formula  system  functional  remark  result
H-terminated Ge(100)-(2×1), one H per surface dimer atom  reaction Ge-H* + SiH3Cl → Ge-SiH3* + HCl, simulation cell cross-section 1.28 nm²  HSE06-D3(BJ)//r2SCAN+rVV10  not checked against measurements  energy change of reaction from isolated reactants to adsorbed products 0.11 eV; net reaction energy with reactants and products at infinite separation 0.33 eV; by-product desorption energy 0.21 eV
the reaction Mo(NH3)F2* → Mo(NH2)F2* + H* on Mo/N-terminated β-Mo2N(001)  -  RPBE//rev-vdW-DF2  this method puts whole depositions too far uphill  reaction energy relative to isolated adsorbed species, without coadsorbate interactions -0.35 eV
Ru(C2H5)F4* → RuF4* + C2H5* on Al-terminated RuAl(100)  -  rev-vdW-DF2  this method puts whole depositions too far uphill  reaction energy relative to isolated adsorbed species, without coadsorbate interactions -0.22 eV
non-crystalline SiO2 with free OH at an areal density of 1.4 nm⁻²  etch step (*O)3Si(OH) + HF(g) + HF(g) → (*O)2SiF(OH) + *OH + HF(g) (HF breaking the Si-O back bond, with a second HF as the proton's relay), at the Si atom initially coordinated to four O atoms at 1.62, 1.63, 1.65 and 1.66 Å, breaking the 1.66 Å bond, 1.45 nm² supercell  r2SCAN+rVV10  not checked against measurements; one patch of a glass that a learned potential made; one site of one small amorphous model; the surface is metastable, as it has a lower form  reaction energy ΔE_r (free reactants → free products) -2.10 eV; reaction energy ΔE_r (free reactants to adsorbed products, desorption excluded) -2.62 eV; desorption energy of the gas-phase product 0.52 eV
AlN in the amorphous state  reaction Al-N + HF → Al-F + H-N of one molecule with one Al-N bond, typical-bond average, N = 3  PBE0-D3(BJ) on r2SCAN+rVV10 geometries  the same calculation in r2SCAN+rVV10 missed its lab check on reaction energies; a learned potential made the glass; the search is unsure in glasses with a metal; many such bonds gave no path; at some sites the attacked bond doesn't fully break  overall reaction energy from the free gas molecule and guest-free glass to the product (negative if downhill) -0.07 eV
clean (110) facet of W  reaction SiH2(NEt2)2 → SiH2(NEt2)* + NEt2* (SiH2(NEt2)2 = bis(diethylamino)silane) at a full inhibitor layer of (dimethylamino)trimethylsilane (bound by SiMe3(NMe2) → SiC5H14N* + ½ H2; 2.0 per nm²), simulation cell cross-section 1.48 nm²  rev-vdW-DF2//r2SCAN+rVV10  not checked against measurements; other bonds change too; the inhibitors move aside, over an unknown barrier  energy change of reaction from isolated reactants to adsorbed products -1.34 eV
AlCl* → Al* + Cl* on Rh(111)  -  rev-vdW-DF2  this method puts whole depositions too far uphill  reaction energy relative to isolated adsorbed species, without coadsorbate interactions 0.51 eV
Al2O3 in the amorphous state  reaction Al-O + HF → Al-F + H-O of one molecule with one Al-O bond, attack at the Al of one AlO4 unit, 1.79 Å bond taken as typical, leaving O shared by 3 Al at 125° and 134° to this bond  r2SCAN on r2SCAN+rVV10 geometries  the same calculation in r2SCAN+rVV10 missed its lab check on reaction energies; a learned potential made the glass; other bonds change too; the search is unsure in glasses with a metal; the molecule falls apart with no barrier; the attacked bond doesn't fully break  overall reaction energy from the free gas molecule and guest-free glass to the product (negative if downhill) -0.83 eV